DFT results

At the HSE06 hybrid DFT level, the (112̄0) facet of AlGaPSb (space group P3m1) (8.2 Å film) shows an electron affinity of 3.60 eV.